First-principles data

- YMoN2 [Pnma], (112) surface: r2SCAN workfunction 3.84 eV
- InGaSnO5 [Pnma]: HSE06 calculated energy band gap 3.08 eV
- SrNiGe [Pnma], (001) surface, no spin: r2SCAN surface formation energy 0.64 J m-2
- Cu3Pt3S8 [R-3m], neutral copper vacancy defect: r2SCAN vacancy-induced change in total magnetic moment 0.02 μB
- MgBe2Te3 [Cc]: G0W0 with spin-orbit coupling calculated energy band gap 3.09 eV
- ZnBe3Te4 [P-43m]: the study of doping limits (r2SCAN, against HSE06's band edges) CBM energy minus n-type Fermi-level pinning energy 0.81 eV, E_pin(p-type) − E_VBM -0.78 eV
- Sr3CdO4 [Cmmm]: r2SCAN+rVV10 calculated energy band gap 2.72 eV
- (111) BaPb7Zr4Ti4O24 surface [Fmm2]: r2SCAN surface formation energy 1.02 J m-2
- pyrochlore Y2V2O7: r2SCAN+U magnetic moment 0.18 μB/atom
- beta-molybdenum diboride: r2SCAN+rVV10 magnetic moment 0.00 μB/atom
- vanadium hemicarbide (V2C) [P-3m1]: r2SCAN crystal density 5.86 g cm⁻³, energy above the lowest-energy combination of other phases 12 meV per atom, cohesive energy Ec 6.21 eV per atom, density of states at the Fermi level 0.35 per eV per atom; vs experiment: density 5.75 g/cm³ (Mo2C type, x-ray)
- Th2Cu [I4/mcm]: r2SCAN+rVV10 magnetic moment 0.00 μB/atom